As measured, bulk Ni3Si (Pm-3m) has a band gap of 0 eV (metallic, no gap). We ran HSE06 on the (100) surface of tetragonal trinickel silicide (Ni3Si) (space group No. 139) (t_film = 7.0 Å) and found that its calculated band gap is 0.0 eV. We ran r²SCAN on LiNbO3-type zinc metagermanate (space group No. 161) and found that its atomic volume is 10 Å^3/atom.